DFT results

- triclinic Mn3O6Ti (P1, No. 1): r²SCAN paramagnetic Curie–Weiss temperature 20 K
- monoclinic HgSO4·3H2O (Cc, No. 9): r²SCAN+rVV10 EFG tensor eigenvalue Vzz for Hg 20.7 ×10²¹ V/m², electric field gradient asymmetry η at the mercury nucleus 0.87, magnitude of the Hg quadrupole coupling constant 193 MHz, highest pure quadrupole resonance frequency of mercury 108 MHz
- hexagonal Ag2F6Hf (P-62m, No. 189), Ta-on-Hf substitution: r²SCAN with HSE06 band edges (remark: further charges may be stable) ΔEb (classical, nonradiative hole capture, q = 0) 1.17 eV
- orthorhombic IrNi2Sr2 (Immm, No. 71): r²SCAN EFG tensor eigenvalue Vzz for Ir -9.11 ×10²¹ V/m², electric field gradient asymmetry η at the iridium nucleus 0.53, magnitude of the Ir quadrupole coupling constant 180 MHz, highest pure quadrupole resonance frequency of iridium 93.9 MHz
- Ba8PtAg2Au (P2/m), 197Au Mössbauer spectrum: r²SCAN Au quadrupole splitting 0.42 mm/s, EFG tensor eigenvalue Vzz for Au 3.47 ×10²¹ V/m², electric field gradient asymmetry η at the gold nucleus 0.92
- NdIrP (I41md): r²SCAN EFG tensor eigenvalue Vzz for Ir 39.2 ×10²¹ V/m², electric field gradient asymmetry η at the iridium nucleus 0.19, magnitude of the Ir quadrupole coupling constant 773 MHz, highest pure quadrupole resonance frequency of iridium 389 MHz, electric field gradient asymmetry η at the phosphorus nucleus 0.53
- rhombohedral Al3AuHf2 (R-3m, No. 166), 197Au Mössbauer spectroscopy: r²SCAN Au quadrupole splitting 1.18 mm/s, EFG tensor eigenvalue Vzz for Au 11.1 ×10²¹ V/m², electric field gradient asymmetry η at the gold nucleus 0.00
- GaAs covered by Ba0.7Sc0.3O1.15: r²SCAN with hybrid band edges (remark: a learned potential made the glass; this method failed its lab check) conduction-band offset (insulator minus the semiconductor) 1.548 eV
- La5IrGe2 (Pbam): r²SCAN EFG tensor eigenvalue Vzz for Ir 26.4 ×10²¹ V/m², electric field gradient asymmetry η at the iridium nucleus 0.96, magnitude of the Ir quadrupole coupling constant 521 MHz, highest pure quadrupole resonance frequency of iridium 298 MHz
- tetragonal Ru5ScY4 (P4/mmm, No. 123), neutral Y monovacancy, site 2g at 0 0 0.19, Y-rich: r²SCAN (remark: ends as Ru on Y's site beside a vacancy of Ru) formation enthalpy 1.80 eV
- tetragonal BaPdTe (I41md, No. 109): r²SCAN + spin-orbit coupling (remark: The undoped crystal's own electrons and holes change the coefficient by 10 μV/K or more up to 10¹⁸ per cm³ at 600 K and up to 10¹⁹ at 900 K, and the second set's often at heavier doping and lower temperature too. Those values hang on the gap, and on giving electrons and holes the same relaxation time. r2SCAN usually makes a gap too narrow. HSE06 gives these bands a gap of 1.08 eV) intrinsic electrical conductivity divided by the relaxation time at 300 K 2e-05 ×10¹⁸ per Ω m s
- scheelite O4ScV: r²SCAN h⁺ polaron eff. mass 7.4 m_0
- La3CoGa2 (C2/c): r²SCAN mean atoms-in-molecules (AIM) basin volume for La 26.4 Å3, mean atoms-in-molecules (AIM) basin volume for Co 21.0 Å3, mean atoms-in-molecules (AIM) basin volume for Ga 27.3 Å3
- tetragonal Co2Fe2Y (I4/mmm, No. 139): r²SCAN universal elastic anisotropy index 0.33
- a-O-Zr-Al (18.2 at.% Zr and 18.2 at.% Al, balance O), Cr-on-Al substitution: HSE (remark: this method failed its lab check; a learned potential made the glass) standard deviation over sites of the +2/+1 transition level above the valence band edge 0.24 eV, standard deviation over sites of the +1/0 transition level above the valence band edge 0.43 eV, standard deviation over sites of the 0/-1 transition level above the valence band edge 0.33 eV, standard deviation over sites of the +2/0 transition level above the valence band edge 0.18 eV
- monoclinic DyNbO6Sr2 (P21/c, No. 14), W-on-Nb substitution: r²SCAN with HSE06 band edges emission linewidth at 300 K for hole capture by the 0 charge state 0.67 eV
- La6RhIr2Pt (R3): r²SCAN EFG tensor eigenvalue Vzz for Pt -10.3 ×10²¹ V/m², electric field gradient asymmetry η at the platinum nucleus 0.00
- tetragonal AuBi4Pd3Sr2 (P-4m2, No. 115), 197Au Mössbauer spectroscopy: r²SCAN+rVV10 Au quadrupole splitting -0.14 mm/s, EFG tensor eigenvalue Vzz for Au -1.31 ×10²¹ V/m², electric field gradient asymmetry η at the gold nucleus 0.00
- orthorhombic Al2N2O3SiSr (P212121, No. 19): r²SCAN (remark: signs depend on the cell's orientation) ionic Pockels tensor component r41^ion -0.02 pm/V
- BaTiO3(210) (P4mm) on top of AgGaTe2(110) (I-42d): r²SCAN+rVV10 potential step due to the interface dipole -1.14 eV
- tetragonal CrGaIr2 (P4/mmm, No. 123): r²SCAN EFG tensor eigenvalue Vzz for Ir 17.0 ×10²¹ V/m², electric field gradient asymmetry η at the iridium nucleus 0.00, magnitude of the Ir quadrupole coupling constant 335 MHz, highest pure quadrupole resonance frequency of iridium 168 MHz
- rhombohedral CuHO4P (R-3, No. 148), at 300 K: r²SCAN median mean free path of heat-carrying phonons 39 nm
- CsPbBr3 (P4/mbm): HSE06 + spin-orbit coupling intrinsic carrier concentration ni at T = 600 K 1.6e+13 per cm³
- orthorhombic Cu3La2Pt (Fmmm, No. 69): r²SCAN EFG tensor eigenvalue Vzz for Pt 24.9 ×10²¹ V/m², electric field gradient asymmetry η at the platinum nucleus 0.24
- monoclinic AlNbO4, Cl-on-O substitution, site 4i at 0.14 0 0.03: r²SCAN with HSE06 band edges (+/0) defect level below the bottom of the conduction band 0.92 eV
- triclinic AuBr6HgNa2 (P1, No. 1): r²SCAN+rVV10 EFG tensor eigenvalue Vzz for Hg -40.4 ×10²¹ V/m², electric field gradient asymmetry η at the mercury nucleus 0.11, magnitude of the Hg quadrupole coupling constant 378 MHz, highest pure quadrupole resonance frequency of mercury 189 MHz, EFG tensor eigenvalue Vzz for Au 7.84 ×10²¹ V/m², electric field gradient asymmetry η at the gold nucleus 0.05
- tetragonal Au4CaYZn2 (P4/mmm, No. 123), 197Au Mössbauer spectroscopy: r²SCAN Au quadrupole splitting -0.22 mm/s, EFG tensor eigenvalue Vzz for Au -1.88 ×10²¹ V/m², electric field gradient asymmetry η at the gold nucleus 0.75
- orthorhombic CdCu2S2SnTe2 (Fmm2, No. 42): HSE06 + spin-orbit coupling intrinsic electrical conductivity divided by the relaxation time at 300 K 3.5e-05 ×10¹⁸ per Ω m s, intrinsic electrical conductivity divided by the relaxation time at 600 K 0.018 ×10¹⁸ per Ω m s, intrinsic electrical conductivity divided by the relaxation time at 900 K 0.20 ×10¹⁸ per Ω m s
- monoclinic As3FeO9 (Cc, No. 9): r²SCAN+U rms atomic displacement of iron per Cartesian direction at 0 K 0.041 Å, rms atomic displacement of arsenic per Cartesian direction at 0 K 0.037 Å, rms atomic displacement of oxygen per Cartesian direction at 0 K 0.063 Å
- tetragonal Al3B2Fe4 (P4/mmm, No. 123), neutral Al monovacancy, site 4o at 0.16 0.5 0.5, Al-rich: r²SCAN (remark: ends as Fe on Al's site beside a vacancy of Fe) formation enthalpy 2.06 eV
- hexagonal Ir2Ti3Zn3 (P-62m, No. 189), 193Ir Mössbauer spectroscopy: r²SCAN Ir quadrupole splitting 0.32 mm/s, EFG tensor eigenvalue Vzz for Ir 2.10 ×10²¹ V/m², electric field gradient asymmetry η at the iridium nucleus 0.00
- tetragonal CrGa2IrRh4 (P4/mmm, No. 123): r²SCAN + spin-orbit coupling local orbital moment on Cr for spin quantisation along the c axis 0.003 Bohr magnetons, μ_orb of Cr (spins ∥ [110]) 0.013 Bohr magnetons, μ_orb of Rh (spins ∥ [110]) 0.009 Bohr magnetons